According to HSE06+BSE, H4O2SSeSi2 (#7) (pressurized to 2 GPa) has a binding energy of the lowest direct exciton of 1.310 eV, an energy of the lowest bright exciton of 3.918 eV and a refractive index at 589 nm with excitons of 2.258.

According to hybrid DFT (HSE06), Ag6Si2Sr (#123) has a lowest optical phonon at the zone centre (negative if imaginary) of 68.67 cm⁻¹.

At the DFT (r2SCAN) level, Fe3MnSi4 (#146) shows a magnetic moment of 0.64 μB/atom.

According to N12, CSr3 (#67) (pressurized to 1.5 GPa) has a density of states within about 0.2 eV of the Fermi level of 1.014 states/eV per atom.

At the hybrid DFT (HSE06) level, HgMgPt3Si (#160) shows a theoretical band gap of 0.00 eV.

According to PET-MAD-S 1.6+D3(BJ) (machine-learned potential), BaP10Sn7 (#1) has a formation energy of -0.16 eV/atom.

According to DFT (r2SCAN), CrF6Pt (#2) (magnetic moments reversed on every other (100) plane) (remark: doubtful: it includes the strain energy of another functional's geometry) has an energy relative to the ferromagnetic start of 4.24 meV per Cr atom.

According to DFT (r2SCAN), Al2As5Ga3 (#119) has an electron effective mass of 0.10 m_e.

According to MACE-MPA-0 (machine-learned potential), La3Mg3NiPd2 (#189) (+1% equibiaxial strain in (10-10)) has an energy relative to the unstrained cell of 1.223 meV/atom and a mean in-plane stress, positive in tension of 0.803 GPa.

At the rMGGAC level, CdGeRb2Te4 (#121) shows a theoretical smallest direct gap of 1.670 eV.

At the DFT (r2SCAN) level, Pd4CuGa (C2/m) shows a volume of 14.2 Å³/atom.

According to DFT (PBEsol), AsBa2BiPb (#36) (in the unit cell of Ba2HgAsBi) has a theoretical band gap of 0.00 eV.